{"compound": "ordered InSe0.5S0.5", "system": "2D form", "method": "r²SCAN", "remark": "doubtful", "ionization energy [eV]": 5.85}
{"compound": "PtS2 (platinum sulfide)", "system": "2D form, cell parameters taken from PtSe2", "method": "GGA-PBEsol", "ionization energy [eV]": 6.22}
{"compound": "PtSe2 (platinum selenide)", "system": "2D form, +1% in-plane uniaxial strain perpendicular to the shortest lattice vector", "method": "PBEsol+SOC", "ionization energy [eV]": 5.54}
{"compound": "BiI6Sb", "system": "2D form", "method": "HSE", "ionization energy [eV]": 6.65}
{"compound": "Bi2GeTe4", "system": "2D form", "method": "revTPSS", "ionization energy [eV]": 5.22}
{"compound": "HfSSe", "system": "sheet", "method": "GGA-PBEsol", "ionization energy [eV]": 5.85}
{"compound": "HfO2 (hafnium oxide)", "system": "2D form, isotropic in-plane strain of +2.4%", "method": "GGA-PBEsol", "ionization energy [eV]": 7.71}
{"compound": "SbScSeTe2", "system": "2D form, isotropic in-plane strain of +2%", "method": "HSE", "remark": "doubtful", "ionization energy [eV]": 5.74}
{"compound": "BiSbSeTe2", "system": "sheet", "method": "GGA-PBEsol", "ionization energy [eV]": 5.31}
{"compound": "Sc2Se2Te", "system": "2D form, isotropic in-plane strain of -0.75%", "method": "GGA-PBE", "remark": "doubtful", "ionization energy [eV]": 5.41}
{"compound": "MoSSe3Te2W2", "system": "2D form, isotropic in-plane strain of -0.75%", "method": "GGA-PBE", "remark": "doubtful", "ionization energy [eV]": 4.90}
{"compound": "GeSSe", "system": "2D form", "method": "HSE06@PBE", "remark": "doubtful", "ionization energy [eV]": 6.11}
{"compound": "GaTe (gallium telluride)", "system": "2D form", "method": "PBE+D3(BJ)", "ionization energy [eV]": 5.32}
{"compound": "GaS (gallium sulfide)", "system": "2D form", "method": "PBEsol+D3", "ionization energy [eV]": 6.29}
{"compound": "HfS3", "system": "sheet", "method": "HSE", "ionization energy [eV]": 6.53}
{"compound": "GeSb2SeTe3", "system": "2D form, uniaxial Δa/a_0 = +0.5%, with a the shortest lattice vector", "method": "GGA-PBE", "remark": "doubtful: the k-points may have missed a band edge, or a crossing of bands", "ionization energy [eV]": 4.95}
{"compound": "HgNbS2Se", "system": "2D form", "method": "GGA-PBEsol", "ionization energy [eV]": 5.99}
{"compound": "W2S3Se", "system": "sheet, +2% biaxial strain in its plane", "method": "GGA-PBE", "remark": "doubtful", "ionization energy [eV]": 5.68}
{"compound": "TiSn2S6 (titanium tin sulfide)", "system": "2D form, isotropic in-plane strain of +1.5%", "method": "GGA-PBE", "ionization energy [eV]": 6.55}
{"compound": "BrCoS", "system": "2D form", "method": "rev-vdW-DF2", "ionization energy [eV]": 5.88}
{"compound": "GeRhS6SnV", "system": "2D form", "method": "r²SCAN", "remark": "doubtful", "ionization energy [eV]": 4.44}
{"compound": "GeSb2Te4", "system": "sheet", "method": "GGA-PBEsol", "remark": "doubtful", "ionization energy [eV]": 4.56}
{"compound": "ordered Zr0.5Ti0.5SSe", "system": "2D form, +2% in-plane uniaxial strain perpendicular to the shortest lattice vector", "method": "r²SCAN", "ionization energy [eV]": 5.71}
{"compound": "ordered Hf0.5Ti0.5AsBr", "system": "2D form, isotropic in-plane strain of +4%", "method": "LAK", "remark": "doubtful", "ionization energy [eV]": 5.71}